ωB97M-V/SMD//B3LYP-D4 predicts that TS1 (aqueous Si–O cleavage by HF2⁻, SiH(GeH3)2-OH cluster model of SiGe) (3 further explicit waters, etchant at 1 mol/L, associative path; at this point: Si-F forms) has a Si–O(leaving group) Wiberg bond index of 0.71, a charge of the central Si in Knizia's intrinsic atomic orbital scheme of 0.87 e, an IAO charge on the leaving O of -0.88 e and a Wiberg index of the developing Si···F bond of 0.20.

HSE06 on r²SCAN geometries gives an O atom (bonded to 3 Ga; 3.51 Å from the defect) at an O vacancy holding one H (charge +1; as H on metal; the missing O was bonded to 1 In and 2 Ga; nearest metals Ga at 1.7 Å, In at 2.2 Å, Ga at 2.4 Å, In at 3.2 Å and Ga at 3.6 Å) in a-InGaO (In:Ga = 1:2) (remark: such values missed their lab check; a learned potential made the glass) a ¹⁷O quadrupolar coupling constant C_Q of 5.88 MHz.